Calculated properties

Si2H6(ads) → SiH3SiH2(ads) + H(ads) on Mo(110) at an O precoverage of 10.7 nm⁻², 1.12 nm² cell; harmonic transition-state theory on optB88-vdW//rev-vdW-DF2 (remark: the same calculation in rev-vdW-DF2 missed its lab check on clean surfaces' barriers; the layer has a lower arrangement that the search missed; the barrier may be too low, as DFT didn't follow the whole path; any barrier to entering the layer is left out); base-10 logarithm of the reaction probability per incident gas molecule at 300 °C, if not blocked by the layer -0.1
reaction NH3* → NH2* + H* on Ru(0001) precovered with 1.3 chd per nm², 1.59 nm² cell, chd: 1,3-cyclohexadiene; harmonic transition-state theory on r2SCAN+rVV10//rev-vdW-DF2 (remark: the same calculation in rev-vdW-DF2 missed its lab check on clean surfaces' barriers; the search may have missed a lower arrangement of the layer; any barrier to entering the layer is left out); base-10 logarithm of the reaction probability per incident gas molecule at 300 °C, if not blocked by the layer -2.6
the reaction RhCl(CO)2* → Rh(CO)2* + Cl* on Rh(111) precovered with 6.0 NH per nm², 1.01 nm² cell; harmonic transition-state theory on r2SCAN+rVV10//rev-vdW-DF2 (remark: the same calculation in rev-vdW-DF2 missed its lab check on clean surfaces' barriers; the barrier may be too high, as the path starts above the reactants' lowest state; the saddle has no imaginary mode on a rigid slab; the slab's lower magnetic state isn't used; may be too fast, as any rise to the separated fragments isn't counted); base-10 logarithm of the reaction probability per incident gas molecule at 300 °C, if not blocked by the layer 0.0
reaction AlH3(N(CH3)3)* → AlH2(N(CH3)3)* + H* on Al-terminated θ-CuAl2(001) precovered with 21.9 Cu per nm², 1.46 nm² cell; harmonic transition-state theory on optB88-vdW//rev-vdW-DF2 (remark: the same calculation in rev-vdW-DF2 missed its lab check on clean surfaces' barriers; the layer has a lower arrangement that the search missed; the barrier may be far too high, as the path may not begin at the reactant's lowest pose; the surface itself rearranges; counts from the reactant's rearranged layer; the top may be too high, as its layer is in a higher form than the reactant's; the layer is metastable; may be too fast, as any rise to the separated fragments isn't counted); log10 of the reaction probability per gas-surface collision at 300 °C 0.0